Simulation summary

With PET-MAD-S 1.6 (machine-learned potential), we obtain for a neutral In monovacancy in Mg₄Ag₃In in P4/mmm, No. 123 (64-atom supercell, elemental reference states) a defect formation enthalpy ΔHf of 0.56 eV.

With PET-MAD-S 1.6 (machine-learned potential), we obtain for a neutral Sr monovacancy in Sr₃MgY₃S₈ in R3̄m, No. 166 (30-atom supercell, elemental reference states) a defect formation enthalpy ΔHf of 2.76 eV.

With r2SCAN, we obtain for a neutral Pd-on-Sn antisite defect in ZrPdSn in P6₃/mmc, No. 194 (36-atom supercell, elemental reference states) a defect formation enthalpy ΔHf of -0.20 eV.

Calculations on a neutral P-on-Ga antisite (site 3 of 4) in Ga4Al4N7P in Cm (32-atom cell, from the pure elements) with r2SCAN yield a defect formation enthalpy ΔHf of 3.59 eV.

Calculations on a neutral Ir monovacancy in SrIr₂Si₂ in I4/mmm, No. 139 (25-atom supercell, elemental reference states) with HSE06 (remark: doubtful: it includes the strain energy of another functional's geometry) yield a defect formation enthalpy ΔHf of 2.80 eV.

Calculations on a neutral Al monovacancy (next to 3 N) in Al₅N₄As in Cm, No. 8 (30-atom supercell, elemental reference states) with r2SCAN+SOC (remark: doubtful: it includes the strain energy of another functional's geometry) yield a defect formation enthalpy ΔHf of 4.81 eV.

Calculations on a neutral Pt-on-V antisite (site 1 of 4) in V15Pt in Pm-3m (32-atom cell, V-rich) with PET-OMat-S (machine-learned potential) yield a defect formation enthalpy ΔHf of 0.67 eV.

With PBEsol, we obtain for a neutral Au-on-Y antisite defect in YAuBi₂ in P4/mmm, No. 123 (32-atom supercell, elemental reference states) a defect formation enthalpy ΔHf of 2.66 eV.

With r2SCAN, we obtain for a neutral O monovacancy (4-fold site) in LiSc₂TaO₆ in R3, No. 146 (70-atom supercell, elemental reference states) a defect formation enthalpy ΔHf of 6.59 eV.

With r2SCAN+SOC, we obtain for a neutral N interstitial in ordered Zr₀.₇₅Ti₀.₂₅N in Cmmm, No. 65 (32-atom supercell, elemental reference states) a defect formation enthalpy ΔHf of 2.58 eV.

Calculations on a neutral In monovacancy (site 1 of 2) in ordered In₀.₇₅Al₀.₂₅As in I4̄2m, No. 121 (40-atom supercell, elemental reference states) with PBEsol (remark: doubtful) yield a defect formation enthalpy ΔHf of 3.43 eV.

With SevenNet-0 (machine-learned potential), we obtain for a neutral Au interstitial in Ca₃Au₄Zn₂In₂ in P3̄m1, No. 164 (33-atom supercell, elemental reference states) a defect formation enthalpy ΔHf of -0.12 eV.